Computed values

* Sr2ZnF6 [R-3]: r2SCAN meta-GGA volumetric mass density 4.64 g cm⁻³, cohesive energy (E_coh) 4.73 eV/atom
* TcPt3 [Pm-3m]: r2SCAN meta-GGA mean atomic volume 15.3 Å³/atom
* Lu2Ni8Be9 [R-3m]: r2SCAN meta-GGA E_form -0.34 eV/atom
* V2N [Pnma]: r2SCAN meta-GGA volumetric mass density 6.21 g cm⁻³, decomposition energy ΔEd (compound minus competing phases) 29 meV atom⁻¹, cohesive energy (E_coh) 5.78 eV/atom, DOS(EF) 0.63 per eV per atom; vs measured: V2N (hexagonal, P-31m): density 5.99 g/cm³ (theoretical density)
* Na3ScF6 [P21/c]: r2SCAN meta-GGA volumetric mass density 2.93 g cm⁻³, cohesive energy (E_coh) 4.77 eV/atom; vs measured: density 2.87 g/cm³ (β, X-ray density, X-ray diffraction)
* Na23Tb3Mn10O36 [P1]: r²SCAN+U (remark: 4f moments left out; the magnetic order is undecided) largest atom-resolved magnetic moment 2.75 μ_B, saturation magnetic polarisation Js 0.00 T, energy change from FM to the most stable non-FM ordering -1 meV per magnetic atom
* NaB3O5 [Cc]: DFT (PBE) volumetric mass density 1.88 g cm⁻³, cohesive energy (E_coh) 6.30 eV/atom; vs measured: (Na2O)0.25(B2O3)0.75 (alloy, amorphous): density 2.266 g/cm³ (annealed glass, batch composition, Archimedes in kerosene)
* TiCuAl [Cmcm], spin-paired calculation: DFT (PBE) E_form -0.31 eV/atom
* ThHfPt2 [Pnma], spin-paired calculation: r2SCAN meta-GGA E_form -1.23 eV/atom
* CoMnF6 [P2/c]: r²SCAN+U largest atom-resolved magnetic moment 3.26 μ_B, saturation magnetic polarisation Js 0.00 T, energy change from FM to the most stable non-FM ordering -93 meV per magnetic atom
* CsAuO2 [Pmmm]: r2SCAN meta-GGA volumetric mass density 7.60 g cm⁻³, cohesive energy (E_coh) 3.26 eV/atom
* BaTi3Pb5 [P6/mmm], no spin: r2SCAN meta-GGA E_form -0.25 eV/atom
* KGaSe2 [I-42d]: DFT (PBE) magnetization M 0.00 μ_B/atom
* CsFeGeO4 [F-43m]: r²SCAN+U+rVV10 mean atomic volume 20.2 Å³/atom
* Lu5Pb3 [P63/mcm]: r2SCAN meta-GGA magnetization M 0.00 μ_B/atom
* Y2Pt3Cu14 [R3m]: r2SCAN meta-GGA magnetization M 0.00 μ_B/atom
* MgNiO2 [C2/m]: r2SCAN meta-GGA volumetric mass density 5.22 g cm⁻³, decomposition energy ΔEd (compound minus competing phases) 11 meV atom⁻¹, cohesive energy (E_coh) 5.09 eV/atom
* NiMnTcO4 [Imma]: r²SCAN+U volumetric mass density 5.75 g cm⁻³, decomposition energy ΔEd (compound minus competing phases) -16 meV atom⁻¹
* Mn2Fe3Ti3O12 [P1]: r²SCAN+U computed min. direct gap 1.07 eV
* BaPbMn2O6 [P63mc]: r2SCAN meta-GGA mean atomic volume 12.4 Å³/atom
* ZnSc2S4 thiospinel: HSE06 hybrid DFT magnetization M 0.00 μ_B/atom
* Ga2SnS4 [P3m1]: r²SCAN+rVV10 volumetric mass density 4.11 g cm⁻³, decomposition energy ΔEd (compound minus competing phases) 82 meV atom⁻¹, cohesive energy (E_coh) 3.78 eV/atom
* PbSn2F6 [P-1]: DD-r²SCANH with spin-orbit coupling DD-r²SCANH direct–fundamental gap difference Eg,dir − Eg 0.32 eV
* pseudocubic CdIn2Se4: HSEsol mean atomic volume 28.2 Å³/atom
* YZrSb [I4/mmm]: r²SCAN+rVV10 (remark: the magnetic order is undecided) largest atom-resolved magnetic moment 0.08 μ_B, saturation magnetic polarisation Js 0.05 T, abs((N_↑ − N_↓)/(N_↑ + N_↓)) at EF 21 %, energy change from FM to the most stable non-FM ordering 0.0 meV per magnetic atom
* KSi2N3 [Cmc21]: r²SCAN+rVV10 volumetric mass density 3.41 g cm⁻³, decomposition energy ΔEd (compound minus competing phases) 11 meV atom⁻¹, cohesive energy (E_coh) 5.34 eV/atom
* Na7LiO4 [P-43m]: r2SCAN meta-GGA E_form -1.39 eV/atom
* SrMgTiO4 [P4/nmm]: r2SCAN meta-GGA mean atomic volume 12.0 Å³/atom
* CaFe2O4 [Cmc21]: HSE06 hybrid DFT mean atomic volume 13.4 Å³/atom
* MoCrB4 [P6/mmm]: r2SCAN meta-GGA largest atom-resolved magnetic moment 2.26 μ_B, saturation magnetic polarisation Js 0.00 T, abs((N_↑ − N_↓)/(N_↑ + N_↓)) at EF 0.0 %, energy change from FM to the most stable non-FM ordering -34 meV per magnetic atom
* CsLu2BiSe6 [Cm]: HSE06+D3 computed min. direct gap 2.24 eV, volumetric mass density 6.77 g cm⁻³, decomposition energy ΔEd (compound minus competing phases) 46 meV atom⁻¹
* RbGd2CuS4 [Cmcm]: r²SCAN+rVV10 E_form -1.91 eV/atom